Crystal & Space group & System & Theory & Remark & Surface energy [J m⁻²] \\
\hline
orthorhombic Ti$_4$BeN$_2$(001) slab & Cmcm & - & r²SCAN & - & 2.65 \\
CaAu6Bi2 & P3m1 & (01-11) surface & r2SCAN+rVV10 & - & 0.96 \\
monoclinic RbBi$_4$Se$_7$(100) slab & C2/m & - & r2SCAN+rVV10 & may be polar & 0.41 \\
triclinic CeHf$_3$O$_8$(1$\bar{1}$1) slab & P1 & - & r²SCAN & - & 1.27 \\
tetragonal MgAl$_2$SiN$_4$(102) slab & I$\bar{4}$2m & - & r2SCAN+rVV10 & - & 2.61 \\
triclinic Sr$_3$Ge$_2$B$_6$O$_{16}$(011) slab & P$\bar{1}$ & - & r²SCAN & - & 0.71 \\
hexagonal Mg$_3$Ag(30$\bar{3}$1) slab & P6$_3$/mmc & - & r²SCAN & - & 0.83 \\
monoclinic AsHS$_2$(110) slab & Cc & - & r²SCAN & - & 0.06 \\
orthorhombic ZrNb$_2$H$_6$(013) slab & Immm & - & r2SCAN+rVV10 & - & 1.48 \\
D022-TiGa$_3$(110) slab & - & - & r²SCAN & - & 1.45 \\
triclinic Cu$_3$Nb$_2$O$_8$(010) slab & P$\bar{1}$ & - & r²SCAN & - & 0.89 \\
SrMg2Ga2N4 & Cm & (20-1) surface & r²SCAN & may be polar & 1.49 \\
SrLu2O4 & Pnma & (302) surface & r²SCAN & - & 1.33 \\
rhombohedral ordered Ba$_{1.5}$Sr$_{0.5}$ZnWO$_6$(0001) slab & R3m & - & r²SCAN & may be polar & 1.63 \\
hexagonal Mg$_5$Pd$_2$(11$\bar{2}$0) slab & P6$_3$/mmc & - & r²SCAN & - & 1.00 \\
orthorhombic CsBeF$_3$(001) slab & Pnma & - & r2SCAN+rVV10 & - & 0.22 \\
trigonal Ir$_2$Cu(0001) slab & P$\bar{3}$m1 & - & r²SCAN & - & 2.16 \\
tetragonal PbTiO$_3$(102) slab & P4mm & - & PBEsol & - & 0.82 \\
rhombohedral Pr$_6$MoO$_{12}$(0001) slab & R$\bar{3}$ & - & r²SCAN & - & 0.77 \\
tetragonal CsPrTa$_2$O$_7$(001) slab & P4/mmm & - & r²SCAN & may be polar & 1.37 \\
cubic NbCoSn(331) slab & F$\bar{4}$3m & non-spin-polarized & r²SCAN & may be polar & 2.37 \\
Nb2Fe3Al & P63/mmc & (20-21) surface & r²SCAN & - & 2.57 \\
monoclinic Ag$_2$CdSnSe$_2$S$_2$(100) slab & C2 & - & r²SCAN & may be polar & 0.82 \\
monoclinic RaMgCrF$_7$(12$\bar{1}$) slab & P2$_1$/c & non-spin-polarized & r2SCAN+U & - & 0.60 \\